DFT results

rhombohedral Y-Cu-Zn-Ga compound Y4CuZn2Ga(11-20) surface [R-3m, no. 166], 7.4 Å film
functional: MACE-MPA-0 (machine-learned potential)
surface energy: 0.99 J/m2

tetragonal hafnium zirconium niobium nitride (HfZr3NbN5) [I4mm, no. 107], (110) surface plane, 9.0 Å film
functional: r2SCAN meta-GGA
remark: doubtful: the cells may differ in a second way, such as a distortion that only some of them made, so their differences needn't come from the stated change
surface energy: 1.47 J/m2